DFT results

Formula & Space group & Case & Functional & r_min(Ca–C), charge state q = -2 [angstrom] & Δr(Ca) from the lattice site, q = -2 [angstrom] \\
\hline
3C-SiC & F-43m & point defect Ca_Si & hybrid DFT (HSE06) & 2.21 & 0.01 \\